DFT results

## magnesium metasilicate (MgSiO3) in C2/m, #12
DFT-PBEsol results
θ_D from the mean sound velocity: 696.4 K
experiment: MgSiO3 (phase not stated): Debye temperature = 710 K